Experiment gives AlSb (zincblende, F-43m) a work function of 4.86 eV. At the DFT (PBEsol) level, a (100) slab of AlSb (I-4m2, tetragonal) (5.4 Å film) shows a work function Φ of 4.27 eV.
According to DFT (PBEsol), a neutral vacant tellurium site (Va_{Te}) in a sheet of Pt2Se3Te (24-atom cell) (remark: doubtful) has a work function Φ of 4.88 eV.
At the DFT (PBEsol) level, a (110) slab of AuCu2Sn (Cmcm, orthorhombic) (10.0 Å film) shows a work function Φ of 4.49 eV.
According to WC, a (001) slab of α-SiZr (5.3 Å film) has a work function Φ of 3.97 eV.
According to DFT (PBEsol), a (11-20) thin film of Ti (about 7 Å thick, with Ni for the outermost Ti) has a work function Φ of 4.58 eV.
At the DFT (PBE) level, the (001) surface of rock-salt YSb (Fm-3m) (9.2 Å film) shows a work function Φ of 4.05 eV.
According to DFT (PBEsol), a (100) slab of O4TiV (P-421m, tetragonal) (6.8 Å film) has a work function Φ of 5.36 eV.
At the PBE+D3(BJ) level, a sheet of HfZr2Se5Te (Cm) (2 layers) (remark: doubtful) shows a work function Φ of 5.07 eV.
In the lab, NiSi (Pnma) shows a work function of 4.84 eV. At the DFT (PBEsol) level, a (001) slab of B31 NiSi (14.0 Å film) shows a work function Φ of 4.57 eV.
At the DFT (r2SCAN) level, a (100) slab of η2-AlCu (15.9 Å film) shows a work function Φ of 4.01 eV.
According to DFT (r2SCAN), the (100) surface of HfTiSi2 (Pmn21) (3.7 Å film) has a work function Φ of 4.18 eV.
At the RPBE level, a neutral antimony-on-selenium antisite defect (Sb_{Se}) (next to 3 Sb) in a sheet of BiSbSe3 (under +1.5% of biaxial strain in its plane, 35-atom cell) (remark: doubtful) shows a work function Φ of 5.50 eV.